According to PBEsol at r²SCAN's lattice, Li_Al–Si_Al in 2H-AlN (C1-symmetric defect with net charge 0) has a bond length Si-N (the shortest at the defect) of 1.717 Å and a mean distance from Li to 3 N neighbours (for the defect's Li) of 1.985 Å.